We ran r2SCAN + T-matrix and Boltzmann transport on F on As's site in zinc-blende GaAs in F-43m (neutral, F relaxed off the site, like an interstitial beside a vacancy) (remark: this method missed its lab check) and found that its defect concentration at which κ_latt(300 K) is 10% below its defect-free value is 6.3e+18 cm⁻³ and its defect concentration at which κ_latt(300 K) is 50% below its defect-free value is 8.1e+19 cm⁻³.